HSE06-D3(BJ)//r2SCAN+rVV10 predicts that the reaction Hf(NMe2)4 → HfC8H24N4(H)* (in which the surface's O-H bond parts, with what it took from the surface in brackets; Hf(NMe2)4 = tetrakis(dimethylamido)hafnium) at a full inhibitor layer of pinacolborane (bound by HBpin + H* → BC6H12O2* + H2; 3.3 per nm²) on non-crystalline HfO2 with 6.7 surface OH groups per square nanometer (A = 1.19 nm² per cell) (remark: not checked against measurements; a higher saddle may lie on the way; one patch of a glass that a learned potential made) has a TS energy relative to separated reactants of 2.85 eV and an activation barrier relative to the adsorbed state of 3.53 eV. r2SCAN+rVV10 gives the reaction Hf(NMe2)4 → Hf(NMe2)3* + NMe2* (Hf(NMe2)4 = tetrakis(dimethylamido)hafnium) at a full inhibitor layer of 1-hexene (bound by BuCHCH2 → C6H11* + ½ H2; 3.4 per nm²) on clean W(110) surface (A = 1.48 nm² per cell) (remark: not checked against measurements; from a constrained structure, not a true saddle) a TS energy relative to separated reactants of 3.00 eV, an activation barrier relative to the adsorbed state of 3.88 eV and an inhibitor-induced shift in transition-state energy (inhibited minus uninhibited surface, each at its best site) of 6.58 eV.